Calculated properties

Compound & Space group & System & Method & Remark & Result \\
\hline
amorphous InZnO_x (In/Zn = 1/2) & - & O atom (bonded to 1 In and 3 Zn; 3.69 Å from the defect) at interstitial H (charge +1; as a hydroxyl; nearest metals Zn at 2.4 Å, Zn at 2.6 Å, Zn at 2.6 Å, Zn at 2.6 Å and Zn at 2.7 Å) & HSE06 on r²SCAN geometries & such values missed their lab check; a learned potential made the glass; the structure isn't a minimum in HSE06 & ¹⁷O QCC (C_Q) 1.96 MHz \\
amorphous TiO₂ with 4.1 OH per 100 Å² of surface & - & reaction O-H* + Hf(NMe2)4 → O-Hf(NMe2)3* + HNMe2 (Hf(NMe2)4 = tetrakis(dimethylamido)hafnium) at a full inhibitor layer of butanethiol (bound by BuSH + OH* → C4H9S* + H2O; 2.7 per nm²), less one molecule per cell,, 1.46 nm² cell, gas at 10 Pa & transition-state theory on rev-vdW-DF2//r²SCAN+rVV10 & not checked against measurements; from a constrained structure, not a true saddle; one patch of a glass that a learned potential made; the true top may be higher; with estimated vibrations & Arrhenius activation energy at 250 °C, relative to the adsorbed state 0.36 eV; common logarithm of the forward reaction rate coefficient (per second, from the adsorbed state) at 250 °C 9.6; log k_b (base 10, backward reaction, s⁻¹) at 250 °C 4.5; log10 of the reaction probability at 250 °C 0.0 \\
hexagonal La₂O₃ & P-3m1 & H interstitial next to a La-site vacancy, in its lowest form at each charge & DD-r²SCAN & not checked against measurements & Ω_rel for q = -2 with E_F at the valence-band maximum 5.7 Å³; relaxation volume ΔV_rel of the -2 charge state, Fermi energy at the conduction band edge 4.7 Å³; strain derivative of the defect formation energy, dE_f/dε, for biaxial tension in the (001) plane, q = -2, E_F at the VBM -82 meV/%; dE_f/dε for uniaxial stress ∥ [100] (ε > 0 in tension, q = -2, E_F = E_VBM, min. over orientations) -21 meV/%; formation energy change per unit tensile strain under [100] uniaxial stress, highest value over orientations, q = -2, E_F at the valence band maximum -4 meV/% \\
electron-induced dipolar dissociation of gaseous CF₃COOH into F⁻ and CF₂C(O)OH⁺ & - & parent molecule: trifluoroacetic acid & ωB97M-V//ωB97X-D3(BJ) & not checked against measurements & thermodynamic threshold (T = 0 K) 10.54 eV \\
Mg–Ag pair (neutral atoms, isolated) & - & lowest electronic state found, spin-unrestricted & scalar-relativistic r²SCAN & - & net number of unpaired electrons at 2.2 Å 1; net number of unpaired electrons at 2.4 Å 1 \\
t-phase (P42/nmc) ZrO₂ with La and Ti dopants on 6.25% and 3.12% of the cation sites and compensating vacancies on 1.56% of the O sublattice & - & stress-free, one quasi-random Zr29La2TiO63 cell & r²SCAN+rVV10 & - & average QTAIM atomic charge of La 2.15 e; average QTAIM atomic charge of Zr 2.69 e; average QTAIM atomic charge of Ti 2.31 e; average QTAIM atomic charge of O -1.34 e \\
gaseous PtMe & - & name: methylplatinum & CCSD(T)//ωB97X-D3(BJ) & not checked against measurements; includes a large, rough spin-orbit shift & EA_v 1.62 eV; adiabatic EA 1.66 eV; anion vertical electron detachment energy (VEDE) 1.65 eV \\
hydrogen interstitial solute in the (114)[1-10] symmetric tilt grain boundary of MoSi₂ with the C11b structure & - & one solute atom per 0.81 nm² & PBEsol & not checked against measurements; the fracture surfaces are metastable & Δ(2γ_int) per solute atom in the Rice-Wang model, solute in the as-cleaved position (negative = embrittling) -0.17 eV \\
yttrium-substituted HfO₂ in the polar oIII phase (Pca2_1, 12.5 cat.% dopant aggregated on neighboring cation sites, compensated by V_O on 3.12% of the O sublattice) & - & stress-free, Hf28Y4O62 cell, single domain, axis 1 the long one and 3 along the polarization as counted from fluorite & r²SCAN+rVV10 & not checked against measurements; functionals disagree widely & e33 piezoelectric coefficient 0.07 C/m² \\
a-InGaZnO₄ (low density, 5.24 g/cc) & - & Ga atom (neighbours O at 1.84, 1.85 and 1.94 Å; H at 1.58 Å; nearest metal Ga at 3.02 Å; 1.58 Å from the defect) at an O vacancy holding one H (charge -1; as H on metal; the missing O was bonded to 2 Ga and 1 Zn; nearest metals Ga at 1.8 Å, Zn at 2.0 Å, Ga at 2.8 Å, Zn at 3.1 Å and Zn at 3.6 Å) & LAK on r²SCAN geometries & such values missed their lab check; a learned potential made the glass; it may ionize in a larger cell; metals trap two of the electrons, and in HSE06 such forms are almost never as stable as charge +1; the sign means little, as η is near 1 & NQCC C_Q for Ga-71 18.4 MHz; asymmetry η_Q of the quadrupole coupling tensor 0.97 \\
beta-N₄Si₃ & - & C on the Si site next to B on the Si site, charge 0, spin 1/2, about C1 symmetry, nucleus: C with 3 N at 1.34 to 1.44 Å, part of the defect, 2.57 Å from the atom with the most spin & PBEsol on HSE06 geometries & - & isotropic HFCC for ¹³C 0.07 MHz; ¹³C anisotropic hyperfine parameter b (A∥ = a + 2b) 0.68 MHz; Voronoi atomic spin population ρ -0.001 electrons \\
gas-phase dissociative ionization e⁻ + Ga(iPr) → Ga⁺ + iPr + 2 e⁻ & - & - & r²SCAN-D4//ωB97X-D3(BJ) & not checked against measurements & thermodynamic threshold (T = 0 K) 8.17 eV \\
an isolated pair of neutral Re and Bi atoms & - & lowest electronic state found, relative to the separate atoms & scalar-relativistic PBE0 & not checked against measurements; lacks spin-orbit coupling, which matters here & interaction energy ΔE_int at 2 Å 2.867 eV; interaction energy ΔE_int at 2.2 Å -0.388 eV; interaction energy ΔE_int at 2.4 Å -1.395 eV \\
amorphous In-Ga-Zn oxide (In:Ga:Zn = 3:1:2) & - & O atom (bonded to 2 In and 1 Zn; 3.33 Å from the defect) at an O vacancy (charge +2; the missing O was bonded to 1 In, 2 Ga and 1 Zn; nearest metals Zn at 2.0 Å, In at 2.1 Å, Ga at 2.2 Å, Ga at 2.3 Å and In at 3.7 Å) & LAK on r²SCAN geometries & such values missed their lab check; a learned potential made the glass; includes a lasting rearrangement of the glass & ¹⁷O QCC (C_Q) 5.23 MHz \\
gas-phase reaction Te(SMe)2 → Te(SMe) + SMe & - & - & r²SCAN-D4//PBE0-D3(BJ) & not checked against measurements & BDE at 298 K 199.4 kJ mol⁻¹ \\
CH₃C(CH₂)N adsorbed on the Ni(111) surface & - & - & r²SCAN+rVV10//rev-vdW-DF2 & the same calculation in rev-vdW-DF2 missed its lab check & formation energy relative to CH₄(g), NH₃(g) and H₂(g) 2.73 eV \\